Simulation summary

crystal & space group & method & remark & result \\
\hline
ordered Mg$_{0.75}$Zn$_{0.25}$O & P$\bar{4}$3m & r2SCAN & signs depend on the cell's orientation & electrooptic constant r$_{41}$ 1.72 pm/V \\
SrS$_3$ & P$\bar{4}$2$_1$m & r2SCAN & signs depend on the cell's orientation & electrooptic constant r$_{41}$ 0.89 pm/V; electrooptic constant r$_{63}$ 0.79 pm/V \\
Li$_7$SbO$_6$ & R3 & r2SCAN & signs depend on the cell's orientation & electrooptic constant r$_{13}$ -0.49 pm/V; electrooptic constant r$_{33}$ -0.40 pm/V; electrooptic constant r$_{11}$ 0.28 pm/V; electrooptic constant r$_{41}$ -0.12 pm/V; electrooptic constant r$_{22}$ -0.10 pm/V; electrooptic constant r$_{51}$ 0.02 pm/V \\
YNbRh$_2$Sb$_2$ & Pmn2$_1$ & r2SCAN & signs depend on the cell's orientation & electrooptic constant r$_{23}$ -0.70 pm/V; electrooptic constant r$_{42}$ -0.69 pm/V; electrooptic constant r$_{33}$ 0.67 pm/V; electrooptic constant r$_{13}$ 0.63 pm/V; electrooptic constant r$_{51}$ 0.57 pm/V \\